MoCl<sub>4</sub> on Si-terminated tetragonal MoSi<sub>2</sub>(112) in the presence of preadsorbed molybdenum (19.4 × 10¹⁴ atoms/cm²), 1.24 nm² of surface per periodic cell by rev-vdW-DF2 (remark: an adsorbed state may be short-lived; it may split as it lands) => shortest Mo_ads–Mo_surf distance 2.30 Å, shortest Cl–Mo bond length between adsorbate and surface 2.40 Å, d<sub>max</sub>(Mo-Cl) within the adsorbate 2.48 Å
Mo(CH2CHCHCH2)3 adsorbed on Mo(110) precovered with 11.4 H per nm², 1.75 nm² cell by rev-vdW-DF2 => shortest Mo_ads–Mo_surf distance 2.45 Å, shortest C–Mo bond length between adsorbate and surface 2.21 Å, shortest H–Mo bond length between adsorbate and surface 2.06 Å, maximum C–C bond distance in the adsorbate 1.50 Å, d<sub>max</sub>(Mo-C) within the adsorbate 2.38 Å
MoI<sub>4</sub> adsorbed on H-precovered (14.8 nm⁻²) Si-terminated Mo<sub>3</sub>Si(110), 1.35 nm² of surface per periodic cell by rev-vdW-DF2 (remark: the layer rearranges into a higher form than its reference, and a lower one may exist; an adsorbed state may be short-lived) => shortest Mo_ads–Mo_surf distance 2.38 Å, shortest Mo–Si bond length between adsorbate and surface 2.60 Å, shortest I–Si bond length between adsorbate and surface 2.69 Å, shortest I–Mo bond length between adsorbate and surface 2.91 Å, d<sub>max</sub>(Mo-I) within the adsorbate 2.88 Å